intermetallic Mn2CoAl3 in P4/mmm; WC; density of states within about 0.2 eV of the Fermi energy 0.447 states/eV per atom; spin polarization near the Fermi level -24.24 %; maximum local spin moment 2.324 μB
tin oxide Sn2O3 in R-3, -1.2% (0001) biaxial strain; r2SCAN+rVV10; cell parameter a 5.250 Å; c-axis length 20.86 Å; volumetric mass density 5.712 g/cm³; average nearest-neighbor distance 2.071 Å; shortest Sn nearest-neighbour distance 2.055 Å; maximum distance from Sn to its first-shell neighbors 2.133 Å
SrSnSeTe in Pmm2; OFR2; conduction-band effective mass 0.36 m0
akimotoite (MgSiO3) in R-3; r2SCAN; computed Eg^dir 7.220 eV; vs observed: MgSiO3 (enstatite, Pbca): band gap = 8.8 eV (300 K, normal-incidence specular reflectance)